EuLaI$_4$ (C2/c, No. 15), Cl substitutional on I (site 2 of 2), 1/16 substitution
functional: hybrid DFT (HSE06)
spin polarisation near the Fermi level: 19.28 %
net spin moment of the cell: 28.63 μB
largest spin moment on one atom: 6.992 μB

DyAl$_3$, (111)-oriented slab, approximately 7 Å thick, with Li on the outermost Dy sites
functional: DFT (PBEsol)
remark: doubtful
spin polarisation near the Fermi level: -57.21 %

EuIn4, (110) film, about 9 Å thick, with Mg for the outermost In
functional: DFT (PBEsol)
spin polarisation near the Fermi level: 45.30 %
largest spin moment on one atom: 6.912 μB

Ca$_6$VO$_8$ (I4/mmm, No. 139), neutral O vacancy (5-fold site), 30 atoms per supercell
functional: DFT (PBEsol)
spin polarisation near the Fermi level: 94.37 %
net spin moment of the cell: 4 μB
largest spin moment on one atom: 1.310 μB

Ru$_2$CoCu$_2$Al$_5$ (P4mm, No. 99), Ni substitutional on Co, 1/4 substitution
functional: MS-PBEl
spin polarisation near the Fermi level: 0.64 %
largest spin moment on one atom: 0.812 μB

BiRu$_3$O$_6$ (R3, No. 146), Fe substitutional on Ru (site 2 of 3), 1/9 substitution
functional: DFT (r2SCAN)
remark: doubtful
spin polarisation near the Fermi level: -2.04 %
largest spin moment on one atom: 3.843 μB

MoCoSi (F-43m)
functional: DFT (PBEsol)
spin polarisation near the Fermi level: 17.94 %
largest spin moment on one atom: 0.332 μB

MnFeSi2 (P4/mmm), neutral Mn-on-Fe antisite, 32-atom cell
functional: DFT (r2SCAN)
spin polarisation near the Fermi level: -42.28 %
net spin moment of the cell: 5.941 μB
largest spin moment on one atom: 1.889 μB

ZrSc$_3$Co$_8$Al$_4$ (Pm$\bar{3}$m, No. 221)
functional: HSE12s
remark: doubtful
spin polarisation near the Fermi level: -25.13 %

Hf$_2$VTe$_6$ (C2/m, No. 12), isolated sheet, 2 ML
functional: DFT (PBEsol)
spin polarisation near the Fermi level: 70.34 %
largest spin moment on one atom: 1.520 μB

MnNi$_2$Zn (110) (Fm$\bar{3}$m, No. 225), d$_{slab}$ = 6.0 Å
functional: HISS
remark: doubtful
spin polarisation near the Fermi level: 10.35 %

VSnPt$_2$Se$_8$ (C2/m, No. 12)
functional: r2SCAN+rVV10
remark: doubtful: differences from other cells or methods may come from unequal k-meshes, smearings or other settings
spin polarisation near the Fermi level: 40.22 %

ScV$_2$AlO$_6$ (R3, No. 146), neutral O vacancy (site 2 of 2), 40 atoms per supercell
functional: DFT (r2SCAN)
spin polarisation near the Fermi level: 98.14 %
net spin moment of the cell: 16 μB

Pd$_3$NiZn$_2$ (010) (Cmmm, No. 65), d$_{slab}$ = 19.0 Å
functional: HISS
remark: doubtful
spin polarisation near the Fermi level: -0.37 %

MgVF6 (R-3), Cl substituting for F, 1 in 24
functional: SOGGA
spin polarisation near the Fermi level: 99.06 %
net spin moment of the cell: 4 μB
largest spin moment on one atom: 0.975 μB

CoCu$_2$ (11$\bar{2}$0) (P$\bar{6}$m2, No. 187), d$_{slab}$ = 3.7 Å
functional: HSEsol
remark: doubtful
spin polarisation near the Fermi level: 3.25 %

NaCrF$_6$ (Fm$\bar{3}$m, No. 225)
functional: BLYP
spin polarisation near the Fermi level: 99.74 %
largest spin moment on one atom: 0.949 μB

Ir$_2$Ni$_5$Pt$_7$Ag$_2$ (I$\bar{4}$2m, No. 121)
functional: DFT (PBEsol)
spin polarisation near the Fermi level: -8.46 %
energy of mixing from IrNi6Ag and IrPt6Ag in the P4/mmm structure: -20.26 meV/atom

EuGa$_4$ (I4/mmm, No. 139)
functional: hybrid DFT (HSE06)
spin polarisation near the Fermi level: 8.93 %
largest spin moment on one atom: 6.976 μB

Ni3In (P63/mmc), Ag substituting for Ni, 5.56% Ag
functional: DFT (PBEsol)
remark: doubtful
spin polarisation near the Fermi level: -11.84 %
net spin moment of the cell: 1.724 μB

Ti2WMn3 (P4/mmm), Fe substituting for Mn (8-fold site), 8.33% Fe
functional: DFT (PBEsol)
spin polarisation near the Fermi level: -6.99 %

MnV2O4 (I41/amd), Co substituting for V, 1 in 8
functional: r2SCAN+rVV10
remark: not the ground state
spin polarisation near the Fermi level: 92.32 %
net spin moment of the cell: 36 μB
largest spin moment on one atom: 4.130 μB

HoIn$_3$ (111) (Pm$\bar{3}$m, No. 221), d$_{slab}$ = 5.3 Å
functional: DFT (PBEsol)
spin polarisation near the Fermi level: -76.63 %
largest spin moment on one atom: 3.463 μB

Co$_4$PdNi (11$\bar{2}$0) (P$\bar{6}$m2, No. 187), d$_{slab}$ = 5.1 Å
functional: DFT (r2SCAN)
remark: doubtful
spin polarisation near the Fermi level: -57.79 %